Ti₄Mo₄C₃N (I4mm) by LDA (remark: doubtful: it includes the strain energy of another functional's geometry) → enthalpy of formation -0.8 eV atom⁻¹
SrAgZn2In (Imm2) by HSE06 → enthalpy of formation -0.2 eV atom⁻¹
HfTa₂Pt₂S₁₀ (C2/m) by rVV10 → enthalpy of formation -0.9 eV atom⁻¹
Ca₃Mn₂O₅ (Immm) by r2SCAN → enthalpy of formation -2.7 eV atom⁻¹